Simulation summary

AsLaRu₂Si in I4mm by DFT (PBEsol) => density of states within about 0.2 eV of the Fermi energy 0.449 states/eV per atom, Hill-averaged shear modulus G_H 84.88 GPa, Young's modulus (Voigt–Reuss–Hill average) 211.9 GPa, elastic stiffness constant C11 269.1 GPa, elastic stiffness constant C12 118.2 GPa, elastic stiffness constant C13 84.08 GPa
orthorhombic CuO₂Sr, P = 5 GPa by LDA+U => density of states within about 0.2 eV of the Fermi energy 0.167 states/eV per atom
CY₃ in R3̄c by r²SCAN+SOC => density of states within about 0.2 eV of the Fermi energy 1.373 states/eV per atom
AlGa₃N₃P in P3m1 by AM05+SOC => density of states within about 0.2 eV of the Fermi energy 0.053 states/eV per atom
RhIn6 in P4/mmm by HISS+SOC => density of states within about 0.2 eV of the Fermi energy 0.396 states/eV per atom
La4Sc in R-3m, at 0.5 GPa by WC => density of states within about 0.2 eV of the Fermi energy 1.687 states/eV per atom
Al₃AsInN₃ in R3m, -0.75% (0001) biaxial strain by r2SCAN meta-GGA => density of states within about 0.2 eV of the Fermi energy 0.130 states/eV per atom, strain energy per atom 1.167 meV atom⁻¹, average in-plane stress (tensile positive) -1.690 GPa
AgAlCuZn in P4mm by SCAN => density of states within about 0.2 eV of the Fermi energy 0.174 states/eV per atom, mean carrier speed at the Fermi energy 11.74 10⁵ m/s